DFT results

When Cu2CaGeTe4 (I-42m) (-1.6% biaxial strain in the (100) plane) is calculated with DFT-HSE06, the lowest optical phonon at the zone centre (negative if imaginary) is 25.63 cm⁻¹. We ran MACE-MPA-0 (machine-learned potential) on ordered Mg0.2Hg0.8S0.2Te0.8 (I-4m2) and found that its lowest optical phonon at the zone centre (negative if imaginary) is 20.85 cm⁻¹. When ordered Hg0.4Zn0.6S0.4Te0.6 (Imm2) is calculated with PET-MAD-S 1.6 (machine-learned potential), the lowest optical phonon at the zone centre (negative if imaginary) is 11.20 cm⁻¹. When SrRuP (P4/nmm) (-1.6% biaxial strain in the (001) plane) is calculated with DFT-r2SCAN, the lowest optical phonon at the zone centre (negative if imaginary) is 82.41 cm⁻¹. When CuSnAsTe (R3m) is calculated with PET-MAD-S 1.6 (machine-learned potential), the lowest optical phonon at the zone centre (negative if imaginary) is 38.18 cm⁻¹. When ordered Sn0.2Si0.8 (C2/m) is calculated with DFT-PBEsol, the lowest optical phonon at the zone centre (negative if imaginary) is 60.11 cm⁻¹, the mean lattice thermal conductivity at 300 K is 30.67 W/(m K) and the mean lattice thermal conductivity at 300 K with a single isotope of each element is 32.78 W/(m K). We ran DFT-r2SCAN on InGaNAs (R3m) (-2% biaxial strain in the (0001) plane) and found that its lowest optical phonon at the zone centre (negative if imaginary) is 33.25 cm⁻¹. We ran DFT-HSE06 on BaAg2SiSe4 (I-42m) (+1% biaxial strain in the (001) plane) and found that its lowest optical phonon at the zone centre (negative if imaginary) is 15.26 cm⁻¹. We ran DFT-r2SCAN on Ta3Nb3As3Sb2P (C2) (-0.75% biaxial strain in the (001) plane) and found that its lowest optical phonon at the zone centre (negative if imaginary) is 84.47 cm⁻¹. When KInC2O6 (R-3) (+1.6% biaxial strain in the (0001) plane) is calculated with DFT-r2SCAN, the lowest optical phonon at the zone centre (negative if imaginary) is 110.8 cm⁻¹, the mean electronic relative permittivity is 2.622, the long-wavelength refractive index (mean over directions) is 1.619 and the birefringence (extraordinary less ordinary index) is -0.231. When D022 NbAl3 (I4/mmm) (-0.8% biaxial strain in the (110) plane) is calculated with DFT-r2SCAN, the lowest optical phonon at the zone centre (negative if imaginary) is 179.3 cm⁻¹. We ran PET-OMat-S (machine-learned potential) on TiWCAs (P-6m2) and found that its lowest optical phonon at the zone centre (negative if imaginary) is 76.53 cm⁻¹.